Computed values

| crystal | symmetry | system | measured | method | remark | result |
|---|---|---|---|---|---|---|
| W2Mo2SeTe7 | P3m1 | - | - | rev-vdW-DF2 | - | orientationally averaged effective hole mass (harmonic average) 1.588 mₑ |
| Mg2Zn3Te2O3 | P1, #1 | - | - | DFT-r2SCAN | - | computed lowest direct bandgap 1.257 eV |
| BaBiF6 | C2/m, #12 | - | - | rev-vdW-DF2 | doubtful: it relaxed to a cell whose proportions differ from the given one's by over 8% | enthalpy of formation -2.85 eV per atom |
| PbO2 | Pnma | +0.75% biaxial strain in the (010) plane | unstrained PbO2 (β, P42/mnm): optical gap = 1.7 eV | DFT-HSE06 | doubtful | computed energy gap 0.45 eV |
| MoRu2B4 | Immm, #71 | - | - | DFT (LDA) | - | N(E) within ~0.2 eV of EF 0.461 states/eV per atom |
| Sr2AlNbO6 | Fm-3m, #225 | -1.5% biaxial strain in the (001) plane | - | M06-2X | - | computed lowest direct bandgap 7.940 eV |
| ScHfSn | P4/nmm, #129 | - | - | DFT-PBEsol | - | enthalpy of formation -0.55 eV per atom |
| C14H8Se2 | P21/c, #14 | -1% biaxial strain in the (100) plane | - | GW (G0W0 from r2SCAN) | - | computed energy gap 4.10 eV |
| GeSb6S10 | R-3m | +3% biaxial strain in the (0001) plane | - | rev-vdW-DF2 | - | volume 24.4 Å^3/atom |
| Co2Ir6Ni | Fmmm, #69 | on the lattice of Co2Pt6Ni | - | DFT-r2SCAN | - | N(E) within ~0.2 eV of EF 1.141 states/eV per atom; degree of spin polarisation around EF -2.25 %; maximum atom-resolved spin moment 2.014 μ_B |
| C18H12N2Se2 | P-1, #2 | at 6 GPa | - | r2SCAN+D3(BJ) | - | volume 8.5 Å^3/atom |
| Zr4Pt4SnGeSi2 | Pm | +2.4% uniaxial strain along [001], other dimensions held | - | r2SCAN+D3(BJ)-ATM+SOC | - | computed energy gap 1.05 eV |
| C36H32O4 | P-1 | - | - | TASK | - | computed lowest direct bandgap 4.063 eV |
| TaPt2Se3Te3 | Cm, #8 | at 2 GPa | - | HISS | - | computed energy gap 0.00 eV |
| Ta4Pd | I4/m, #87 | - | - | r2SCAN+SOC | - | N(E) within ~0.2 eV of EF 0.846 states/eV per atom |
| Ti2Au3 | Cmcm, #63 | - | - | DFT-r2SCAN | - | density 13.53 g/cm^3; average nearest-neighbour interatomic distance 2.802 angstrom; cell length a 14.41 angstrom; b lattice parameter 4.944 angstrom; lattice parameter c 4.733 angstrom; average distance from the Au site to its 12 nearest neighbors 2.883 angstrom |